Calculated properties

crystal; symmetry; case; functional; remark; formation energy [eV]
Al2 As7 Ga2 In3; P1; neutral As antisite on the Al site (site 1 of 2), 28-site supercell, all Δμ = 0 relative to the elemental phases; r2SCAN+rVV10; -; 2.65
In3 Mg5 Sr2; P4̄m2; neutral Sr self-interstitial, 30-site supercell, all Δμ = 0 relative to the elemental phases; r2SCAN+rVV10; doubtful; 0.08
Ag1 Ga3 Sr2 Zn4; P4̄m2; neutral Ag antisite on the Ga site (5-fold site), 30-site supercell, all Δμ = 0 relative to the elemental phases; r2SCAN meta-GGA; doubtful; 0.42
Y3Ni2Zn; P4/mmm; neutral H interstitial, 24-atom cell, from the pure elements; r2SCAN meta-GGA; -; -0.54